Calculated properties

ωB97X-D3(BJ) predicts that gaseous SiCl3I⁻ (doublet, anion of: trichloroiodosilane) has a largest ∠Cl–Si–I of 150 deg.